Simulation summary

When a (100)-oriented surface of tetragonal silver zinc tin sulfide (I-4) is calculated with r2SCAN, the surface energy σ is 0.54 J m⁻².

When the (011) surface of Na2Ni3Ge5 (Ibam) (no spin) is calculated with r2SCAN+rVV10, the surface energy σ is 1.03 J m⁻².

When a (103)-oriented surface of tetragonal AcBiO2Te (I4mm) is calculated with r2SCAN+rVV10, the surface energy σ is 0.75 J m⁻².

When a (013)-oriented surface of orthorhombic OsBeSi (Ama2) is calculated with r2SCAN (remark: may be polar), the surface energy σ is 2.52 J m⁻².

When a (100)-oriented surface of orthorhombic KCaSF (Pnma) is calculated with r2SCAN, the surface energy σ is 0.42 J m⁻².

When the (10-10) surface of Pm2Cd3F12 (P-3) is calculated with r2SCAN+rVV10, the surface energy σ is 0.85 J m⁻².

When the (10-3) surface of Bi3SbS6 (P21/m) is calculated with r2SCAN+rVV10, the surface energy σ is 0.32 J m⁻².

We ran r2SCAN on a (100)-oriented surface of triclinic Ta2Mo16H3Te24 (P-1) and found that its surface energy σ is 0.31 J m⁻².

When the (0001) surface of LiZr2Ta2C3O2 (R-3m) is calculated with r2SCAN, the surface energy σ is 0.79 J m⁻².

We ran r2SCAN on the (001) surface of Lu2Si2O7 (P41212) and found that its surface energy σ is 1.26 J m⁻².

When a (101)-oriented surface of tetragonal Mo5PtGe2 (I4/mcm) is calculated with r2SCAN, the surface energy σ is 2.11 J m⁻².

When a (11-21)-oriented surface of hexagonal Ni6GeP2 (P-62m) (without spin polarization) is calculated with r2SCAN, the surface energy σ is 1.27 J m⁻².

When the (112) surface of CuAl3PN5 (I-42m) is calculated with r2SCAN+rVV10 (remark: may be polar), the surface energy σ is 2.73 J m⁻².

When the (02-21) surface of Zr3Re5Os (R-3) is calculated with r2SCAN, the surface energy σ is 3.07 J m⁻².

We ran r2SCAN+rVV10 on a (210)-oriented surface of orthorhombic B4As3P (Pmn2_1) and found that its surface energy σ is 1.52 J m⁻².

When a (010)-oriented surface of orthorhombic BeGeP2 (Pna2_1) is calculated with r2SCAN, the surface energy σ is 0.97 J m⁻².

When a (01-1)-oriented surface of triclinic Ag4Hg3Sn2Se9 (P1) is calculated with r2SCAN+rVV10, the surface energy σ is 0.37 J m⁻².

When the (20-21) surface of Pd2Bi3 (P63/mmc) is calculated with r2SCAN (remark: perhaps lowered by a distortion), the surface energy σ is 0.52 J m⁻².

We ran r2SCAN on a (10-17)-oriented surface of rhombohedral NaSr3CdAsS3 (R3m) and found that its surface energy σ is 0.46 J m⁻².

When a (110)-oriented surface of cubic SmPd2Pb (Fm-3m) is calculated with r2SCAN, the surface energy σ is 0.94 J m⁻².

When a (21-30)-oriented surface of hexagonal HfTi2 (P6/mmm) is calculated with r2SCAN, the surface energy σ is 2.22 J m⁻².

We ran r2SCAN on the (107) surface of Mg5Ag9 (P4/mmm) and found that its surface energy σ is 0.98 J m⁻².

We ran r2SCAN on the (041) surface of Ba5NiPd3Zn (Cmc21) (no spin) and found that its surface energy σ is 0.33 J m⁻².

We ran r2SCAN on the (001) surface of Zr12Au4C9Bi6 (P1) and found that its surface energy σ is 0.06 J m⁻².

We ran r2SCAN on the (111) surface of FeCo5Al4 (P4/mmm) and found that its surface energy σ is 2.52 J m⁻².

When a (100)-oriented surface of monoclinic Zn2SnSiN4 (Pc) is calculated with r2SCAN, the surface energy σ is 1.88 J m⁻².

We ran r2SCAN on a (121)-oriented surface of sinhalite (MgAlBO4) and found that its surface energy σ is 1.65 J m⁻².

When the (001) surface of Ga2SnBi2 (I4/mmm) (another cut) is calculated with RPBE, the surface energy σ is 0.19 J m⁻².

We ran r2SCAN+rVV10 on a (10-17)-oriented surface of rhombohedral Ca4Ga2As2Te3 (R-3m) and found that its surface energy σ is 0.53 J m⁻².

We ran r2SCAN on a (11-23)-oriented surface of rhombohedral Fe3CoSi4 (R3) and found that its surface energy σ is 2.19 J m⁻².

When a (101)-oriented surface of tetragonal palladium(II) selenide (P4_2/mmc) is calculated with r2SCAN, the surface energy σ is 0.56 J m⁻².

We ran r2SCAN on a (11-24)-oriented surface of hexagonal KAuTe (P6_3/mmc) and found that its surface energy σ is 0.24 J m⁻².